Computed values

crystal  space group  method  D(E_F) [per eV per atom]
orthorhombic InRh₂Si  Cmcm, no. 63  r2SCAN meta-GGA  0.30